With PBEsol, we obtain for La3ScPt4 (P4/mmm, tetragonal) a shear modulus (Hill average) of 22.00 GPa, a Young's modulus (Hill average) of 61.71 GPa, an elastic constant C11 of 129.0 GPa, an elastic constant C12 of 85.10 GPa, an elastic constant C13 of 92.13 GPa and an elastic constant C33 of 164.9 GPa.